Calculated properties

tetragonal TaWGeSi3 (space group No. 99), neutral vacancy on the silicon sublattice (VSi) (next to 1 Ge, 4 Si, 1 Ta and 4 W), 24 atoms/cell; TM; D(E) averaged from about 0.4 eV below to about 0.4 eV above EF: 0.355 states/eV per atom
monoclinic USb2O6 (space group No. 12), sheet, number of layers: 2; HSE06+D3(BJ); IP: 6.5 eV
hexagonal GdNiP (space group No. 194); r2SCAN; D(E) averaged from about 0.4 eV below to about 0.4 eV above EF: 0.399 states/eV per atom; electron spin polarization in an energy window around EF: 28.91 %; maximum atom-resolved spin moment: 7.178 Bohr magnetons
orthorhombic RbKMgSnTe4 (space group No. 23); PBEsol; formation enthalpy: -0.7 eV atom⁻¹
orthorhombic Mg2Mn2Te3Se (space group No. 42); PBEsol (remark: not the ground state); formation enthalpy: -0.4 eV atom⁻¹
monoclinic Sb3AsSe6 (space group No. 11), sheet, 1L nanosheet; HSE06+D3; CBM depth below vacuum: 4.2 eV
chalcopyrite silver gallium sulfide (space group No. 122), cadmium on the gallium site (CdGa), 1/8 substitution; r2SCAN; lattice parameter along the a axis: 5.758 Å; unit-cell parameter c: 10.54 Å; mean dopant–neighbour distance over the 4 closest atoms: 2.505 Å; volume change per atom: 1.525 %
MgZnTe2, (110) film, about 11 Å thick, with selenium in place of the outermost tellurium; HISS; calculated VBM–CBM gap: 3.0 eV
(001)-oriented orthorhombic Mg3WN3 surface (space group No. 63), slab thickness = 8.9 Å; r2SCAN+D3(BJ)-ATM+SOC; electron work function: 3.3 eV
monoclinic NbMoAs2 (space group No. 7); optPBE-vdW; D(E) averaged from about 0.4 eV below to about 0.4 eV above EF: 0.548 states/eV per atom
hexagonal Nb2WCN2 (space group No. 187), neutral vacancy on the niobium sublattice (VNb), 24 atoms/cell; optB88-vdW; D(E) averaged from about 0.4 eV below to about 0.4 eV above EF: 0.244 states/eV per atom
(001)-oriented monoclinic CoTi2S4 surface (space group No. 12), slab thickness = 10.2 Å; r2SCAN+rVV10; E_surf: 1.9 J m⁻²
(101)-oriented tetragonal CrAl surface (space group No. 129), slab thickness = 10.6 Å; rMGGAC; D(E) averaged from about 0.2 eV below to about 0.2 eV above EF: 0.557 states/eV per atom
(10-10)-oriented trigonal In2GaP2As surface (space group No. 164), slab thickness = 9.9 Å; PBEsol; electron work function: 4.2 eV
monoclinic Hf4SSe6Te (space group No. 8), sheet, number of layers: 2; r2SCAN+D3(BJ); CBM depth below vacuum: 4.9 eV
(001)-oriented monoclinic NiCu surface (space group No. 12), slab thickness = 3.8 Å; r2SCAN (remark: doubtful); electron work function: 5.0 eV